r2SCAN ΔSCF on r2SCAN+rVV10 geometries gives a surface Hf atom (bonded to 6 O, and to F of the adsorbate; 1.1 Å below the adsorbate-free surface's top heavy atom; one of 3 alike) beside reacted TaF5 (split into F4Ta (on Hf and O) and F (on Hf)) on bare monoclinic-phase HfO2 (-111) substrate (adsorbate coverage of 0.76 per nm²) (remark: its lab check passed, but had no case like this; other products may be lower; less sure for a transition metal in a compound) a hafnium 4f7/2 core-electron binding energy shift (ΔCEBE) from the same level in the substrate of 0.07 eV, a Hf 4f7/2 BE shift from the substrate line (initial-state part only) of -0.10 eV and a final-state contribution to the Hf 4f7/2 core-level shift relative to the substrate peak of 0.17 eV.